Calculated properties

Task: estimate the DFT-LDA result for CTa2Zr (Cmmm) (remark: doubtful: it includes the strain energy of another functional's geometry).
Answer: enthalpy of formation -0.4 eV per atom

Task: estimate the mBEEF result for ZrSiO4 (F-43m).
Answer: enthalpy of formation -3.3 eV per atom
Experimentally, ZrSiO4 (phase not stated) has a formation enthalpy of -484 kcal/mol (298 K).

Q: What does GGA-PBEsol give for B4MgSc (Pmma) (superlattice with 2/2 periodicity)?
A: The enthalpy of formation is -0.5 eV per atom.

Q: What does DFT-LDA give for BaInPdZn (R3m) (remark: doubtful: it includes the strain energy of another functional's geometry)?
A: The enthalpy of formation is -0.4 eV per atom.

Task: estimate the HSE result for CNV2 (P-6m2).
Answer: enthalpy of formation -0.8 eV per atom

Q: What does MACE-MPA-0 (machine-learned potential) give for AuRuVZn (F-43m)?
A: The enthalpy of formation is 0.0 eV per atom.

Task: estimate the HSE result for In3GaN2As2 (P3m1) (remark: doubtful: it includes the strain energy of another functional's geometry).
Answer: enthalpy of formation 0.0 eV per atom

Task: estimate the PET-OMAD-S (machine-learned potential) result for WZr3C4 (Amm2).
Answer: enthalpy of formation -0.1 eV per atom

Q: What does DFT-LDA give for CdMg3O4 (Pmmm)?
A: The enthalpy of formation is -2.7 eV per atom.

Task: estimate the N12 result for C2N4Ti3V3 (P3m1).
Answer: enthalpy of formation -1.1 eV per atom

Task: estimate the DFT-LDA result for H6HfMn (R-3m) (remark: doubtful: it includes the strain energy of another functional's geometry).
Answer: enthalpy of formation -0.2 eV per atom

Task: estimate the GGA-PBEsol result for Mg4SiGeO8 (P3m1).
Answer: enthalpy of formation -2.6 eV per atom

Task: estimate the GGA-PBEsol result for Ru2Si (P-62m).
Answer: enthalpy of formation -0.3 eV per atom

Task: estimate the optB88-vdW result for Cl2NbTe2 (C2/m).
Answer: enthalpy of formation -0.9 eV per atom

Task: estimate the r2SCAN+rVV10 result for AlFe8Ga2Zn (P-1).
Answer: enthalpy of formation -0.1 eV per atom

Task: estimate the DFT-LDA result for Cd2Ga3SiY6 (I4mm).
Answer: enthalpy of formation -0.6 eV per atom

Task: estimate the HSE result for Cu2SO (Fmmm) (remark: doubtful: it relaxed to a cell whose proportions differ from the given one's by over 8%).
Answer: enthalpy of formation -0.2 eV per atom

Q: What does GGA-PBEsol give for HgPbS2 (P-4m2)?
A: The enthalpy of formation is -0.2 eV per atom.

Q: What does HSE give for Mo2Nb3Pd (P4/mmm) (remark: doubtful: it includes the strain energy of another functional's geometry)?
A: The enthalpy of formation is -0.2 eV per atom.

Q: What does r2SCAN+rVV10 give for Fe4Pt5 (I4/mmm)?
A: The enthalpy of formation is -0.2 eV per atom.

Q: What does r2SCAN+rVV10 give for HfZr2Pt3Ni3Zn3 (Imm2)?
A: The enthalpy of formation is -0.7 eV per atom.

Task: estimate the LAK result for Hg5MgS5Se (Cm) (remark: doubtful: it includes the strain energy of another functional's geometry).
Answer: enthalpy of formation -0.3 eV per atom

Task: estimate the MACE-MPA-0 (machine-learned potential) result for CuRhTa4 (Cmmm).
Answer: enthalpy of formation -0.1 eV per atom

Q: What does PET-OMat-S (machine-learned potential) give for Al2In2P3Sb (Pmm2)?
A: The enthalpy of formation is -0.3 eV per atom.